At the HSE06 level, a vacancy on the Ga site near the interface of SiO2 and GaN (1-100) (6.2 Å into the GaN from interface 2, at a site bonded to 4 N) (remark: one site in one model; the defect moves or rebonds away from this site; this method missed its lab check) shows a defect transition level (+3/+2) above EV of GaN of 0.61 eV, a thermodynamic transition level (+3/+2), energy below the conduction band edge of GaN of 2.60 eV, a (+3/+2) charge transition level above the a-SiO2 VBM of 1.88 eV, a (+3/+2) charge transition level below the CBM of amorphous SiO2 of 5.59 eV, a defect transition level (+2/0) above EV of GaN of 0.92 eV and a thermodynamic transition level (+2/0), energy below the conduction band edge of GaN of 2.29 eV.
According to TASK, interstitial H near the interface of Al2SiO5 on GaN(0001) (2.8 Å into the amorphous Al2SiO5 from interface 2, the N face, (000-1), of GaN against Al2SiO5, bonded to 1 O at charge +1, bonded to 1 Al at charge -1) (remark: one site in one model; one charge is only metastable; its depth differs with its charge; the same calculation in HSE06 missed its lab check) has a defect transition level (+1/0) above EV of GaN of 4.41 eV.
At the HISS level, V_N near the interfaces of Si3N4 on polar-terminated GaN (1.5 Å into the amorphous Si3N4 from interface 1, the Ga face, (0001), of GaN against Si3N4) (remark: one site in one model; the defect moves or rebonds away from this site; the same calculation in HSE06 missed its lab check) shows a defect transition level (+1/-1) above EV of GaN of 2.72 eV.
According to r2SCAN, a Ga vacancy with 3 extra H atoms near the Al2O3/GaN(0001) interface (0.8 Å into the GaN from interface 1, the Ga face, (0001), of GaN against Al2O3) (remark: one site in one model; a metastable level in HSE06; the defect moves or rebonds away from this site; includes a wider rearrangement of the stack; an unsure charge correction; the same calculation in HSE06 missed its lab check) has a defect transition level (+4/+3) above EV of GaN of 0.42 eV.